PbVO2Se (P4/mmm, no. 123)
functional: DFT-PBE
ΔE_f: -1.18 eV/atom

HfZrO4 (HZO) (Pmmn, no. 59), -3% equibiaxial strain in (001)
functional: DFT (LDA)
calculated direct gap E_g,dir: 4.391 eV

Al4HfZrC5 (R3m, no. 160), -3% equibiaxial strain in (11-20)
functional: DFT-PBE
strain component in the direction normal to (11-20): 1.689 %

RuCuAl4 (P4/mmm, no. 123)
functional: PET-OMAD-S (machine-learned potential)
elastic stiffness coefficient c44: 51.59 GPa

AlB2P3 (P-3m1, no. 164)
functional: PBE+D3(BJ)
density: 2.614 g cm⁻³
average nearest-neighbor distance ⟨d_NN⟩: 2.012 Å
lattice parameter along the a axis: 3.230 Å
c: 19.90 Å
average distance from the P site to its 3 nearest neighbors: 2.038 Å

beta-tin telluride, +3% equibiaxial strain in (001)
functional: DFT-PBEsol
calculated band gap E_g: 0.00 eV
measured: unstrained SnTe (NaCl type, Fm-3m): band gap 0.3 eV

MoV3O8 (Cm, no. 8), at p = 12 GPa
functional: vdW-DF-C09
cell volume per atom: 10.7 Å3/atom

Ni4AgCuSn2 (P4/mmm, no. 123), shear strain of +0.75% between the [100] and [001] directions
functional: DFT-PBE
D(E) averaged from about 0.2 eV below to about 0.2 eV above E_F: 0.597 states/eV per atom
E_strain: 0.191 meV per atom
τ_shear: 0.589 GPa

LaCoMnSi2 (I-4m2, no. 119)
functional: SevenNet-0 (machine-learned potential)
lowest ω_opt(Γ) (< 0 if imaginary): 108.1 cm^-1

hexagonal barium titanate, +2% [0001] uniaxial strain
functional: DFT-PBE
hole conductivity effective mass (directional harmonic mean): 5.058 m0
E_strain: 4.200 meV per atom
tension-positive uniaxial stress: 4.955 GPa

HfTiO4 (I-4m2), +1.5% biaxial strain in the (110) plane, other dimensions held
functional: DFT (LDA)
electron effective mass: 0.77 m0

AlAs (aluminum arsenide), at p = 3 GPa
functional: MS2
electron effective mass: 0.31 m0
measured: AlAs (zinc blende, F-43m) at ambient pressure: electron mass 0.71 m_e (density-of-states)